Computed values

Formula	Space group	System	Functional	Remark	Result
ZrTi₇N₄	Amm2	+0.8% [100] uniaxial strain	r²SCAN	-	average volume per atom 13 Å³ per atom
Ba₄Bi₂S	I4/mmm	1.5 GPa	r²SCAN	-	calculated direct gap Eg,dir 0.868 eV
Ba2Lu2O5	C2/m	-	vdW-DF2	-	mh* (harmonic average over directions) 1.579 m_e
CaN₆	P2₁/m	-	PET-OMat-S (machine-learned potential)	without LO-TO splitting	maximum zone-center phonon frequency (no LO-TO splitting) 2299 cm-1
CoAg2Cu2	I4/mmm	+1% biaxial strain in the (001) plane	HSE	-	calculated energy gap 0.0 eV
LiScZrCoCu2Al3	Pm	-	HSE	-	calculated energy gap 0.0 eV
InNbP₂O₈	C2/m	-	HSE	-	calculated direct gap Eg,dir 3.211 eV; median energy of optical transitions 8.290 eV
BaCuSF	P4/nmm	-	r2SCAN+D3(BJ)	-	electron effective mass m* 0.49 m_e